compound  system  functional  remark  result
bare tungsten(110)  reaction [C4H10O3P]H* + MoO2Cl2 → [C4H10O3P]MoOCl2(OH)* at a full inhibitor layer of butylphosphonic acid (bound by BuPO3H2 → PC4H10O3* + ½ H2; 5.4 per nm²), 1.48 nm² supercell, gas pressure 10 Pa  transition-state theory on optB88-vdW//r²SCAN+rVV10  not checked against measurements; with estimated vibrations  log10 of the reverse rate constant in s⁻¹ at 400 °C 11.2
the (431) twin boundary in C11b MoSi2  -  r²SCAN + Landauer transport  this method missed its lab check on pure metals' clean boundaries; sensitive to the cell, as the crystal has few channels  specific resistance (resistance × area) 15.1 fΩ m²; mean reflection coefficient for electrons 63.4 %; Landauer G/A 0.04194 ×10¹⁵ S/m²
gas-phase electron-impact dissociative ionization WHF5 + e⁻ → F⁺ + WHF4 + 2e⁻  -  B2GP-PLYP-D3(BJ)//ωB97X-D3(BJ)  not checked against measurements  0 K thermochemical limit for the reaction 21.70 eV
bcc Ta(110) / MnP-type NiSi(010) junction  bottom-to-top order, 11:3 surface-cell match, maximum strain 0.8%, 7° twist between close-packed rows of successive crystals  r2SCAN  an idealized interface; a lower structure may exist  net charge per unit area of the bottom Ta from Bader analysis 5.4 e/nm²; Bader net charge per unit area, upper NiSi -5.4 e/nm²